[r2SCAN+D3(BJ)-ATM+SOC] Y2ZrPd9 in P4/mmm, Pt substituting for Pd (site 4 of 4), 1 in 18: density of states within about 0.4 eV of the Fermi level = 0.370 states/eV per atom
[HSE06] MgCdSSe in Pmn21, (100) surface, 10.4 Å film: calculated band gap = 3.08 eV
[HSE06] W5Ag2 in C2/m, #12, (100) surface, 9.2 Å thin film: density of states within about 0.2 eV of the Fermi level = 0.457 states/eV per atom
[r2SCAN] Tl2PbZrS4 in C2/c, #15, neutral lithium interstitial defect (Li_i), 32-atom cell, μ_i = μ_i(pure element): formation energy = 0.12 eV